Simulation summary

At the HSE06 ΔSCF level, a Ge atom (bonded to 3 Si at 2.41 to 2.65 Å and 1 Ge at 2.45 Å; 2.1 Å from the defect's centre; 0.9 Å into the Si0.5Ge0.5 from the interface) at a Ge vacancy (charge -2; 2.1 Å into the Si0.5Ge0.5 from the interface) in a stack of pseudomorphic Si0.5Ge0.5/Si(001) (remark: atoms' shifts narrowly missed their lab check; one small model of the interface) shows a Ge 2p BE shift vs. the same atom without the defect of -0.88 eV.
At the HSE06-D3(BJ)//r2SCAN+rVV10 level, the reaction O-Hf(NEtMe)3* + AcOH → O-Hf(NEtMe)2(OAc)* + HNEtMe (co-reactant's ligand exchange; following O-H* + Hf(NEtMe)4 → O-Hf(NEtMe)3* + HNEtMe; the grafted Hf is bonded to one O and one OH of the surface) on α-cristobalite SiO2(101) with 4.9 single silanols per nm² (1.63 nm² cell) (remark: not checked against measurements) shows an E_ads of the unreacted molecule (negative = bound) of -0.98 eV and a reaction energy from separated reactants to separated products, best site found of -1.19 eV.
According to RPBE ΔSCF on r2SCAN+rVV10 geometries, an O atom (bonded to 3 Co of the surface) of reacted SOCl2 (split into S (on Co), O (on Co) and 2 × Cl (on Co)) on adsorbate-free Co (0001) facet (1.19 nm⁻² coverage) (remark: not checked against measurements; other products may be lower) has a BE(O 1s) + Φ(adsorbate-free surface) − BE(O 1s, O bonded to S in SOCl2 gas) of -4.79 eV.
At the HSE06 on r2SCAN+rVV10 geometries level, 2H-stacked WS2 (P63/mmc) in which selenium substitutes for 2.08% of the sulfur atoms (impurity density 7.7×10²⁰ cm⁻³) (ordered uncharged dopants in a bulk layered crystal, r2SCAN+rVV10-optimized lattice of the undoped material, spin-orbit effects ignored) (remark: not checked against measurements) shows a VBM energy of the doped crystal relative to the pristine VBM, after alignment at the host cores of -0.001 eV, a spectral weight retained by the valence band edge of 100 %, a projection of the VBM state onto Se of 0.5 %, an energy shift of the bottom of the conduction band on doping, with the cores of the host atoms lined up of -0.012 eV, a spectral weight PKm(k) of the conduction band edge state of 100 % and a projection of the CBM state onto Se of 1.3 %.
At the r2SCAN ΔSCF on r2SCAN+rVV10 geometries level, a C atom (in C5H5Ni; bonded to H and 2 C; one of 3 alike) of the adsorbed product of the step N-H* + NiCp2 → N-Ni(C5H5)* + CpH on β-Si3N4(0001) (6.0 NH2/nm², 6.0 NH/nm²) (0.67 nm⁻² coverage) (remark: not checked against measurements; the product may have lower forms) shows a C 1s binding energy shift relative to C bonded to 4 H in gas-phase CH4 of -3.75 eV, a C 1s BE shift, initial-state part (reference: C bonded to 4 H in gas-phase CH4) of -0.98 eV and a C 1s BE shift due to final-state effects, referenced to C with 4 bonded H neighbors in CH4 vapor of -2.77 eV.
According to binary-encounter-Bethe (BEB) theory on G0W0 levels//ωB97X-D3(BJ), gaseous NHSiMe3 (name: trimethylsilylaminyl radical) (remark: not checked against measurements) has an electron energy at the ionization cross section maximum of 71 eV.
According to HSE06, H_i–Nb_Hf in baddeleyite-type hafnia (lowest-energy configuration for each charge state) (remark: not checked against measurements) has a V_rel (q = 0) of -2.1 Å3, a strain derivative of the formation energy in charge state 0 under tensile biaxial strain in the (001) plane of -26 meV/% and a dE_f/dε (uniaxial stress ∥ [100], tensile ε > 0, q = 0) of 7 meV/%.
At the rev-vdW-DF2 level, an ordered monolayer of the sulfonic acid C18H38O3S (R-SO3H → RSO3* + H*, R = octadecyl, H* on a surface anion) on uncoated rutile-phase SnO2(110) (Γ = 3.11 molecules nm⁻², 2/cell) (remark: this kind of calculation missed its lab check; sensitive to the slab's thickness; such changes were mostly too negative) shows a coating-induced vacuum level shift without band bending of -1.26 eV.